InGaZnO₄ in a low-density amorphous state at 5.53 g/cm³, O atom (bonded to 1 In and 2 Ga; 3.61 Å from the defect) at interstitial H (charge -1; as a hydroxyl; nearest metals Ga at 2.4 Å, In at 2.8 Å, In at 2.8 Å, Ga at 2.9 Å and Zn at 2.9 Å)
functional: r²SCAN
remark: not checked against measurements; a learned potential made the glass; it may ionize in a larger cell; metals trap two of the electrons, and in HSE06 such forms are almost never as stable as charge +1; includes a lasting rearrangement of the glass; without the cell's charged background, about 0.2 eV higher per unit of positive charge; with the core hole its sign may differ
initial-state O 1s core-level binding energy shift relative to the O average in the defect-free film: -0.11 eV
change in the atom's initial-state O 1s binding energy on introducing the defect: -0.50 eV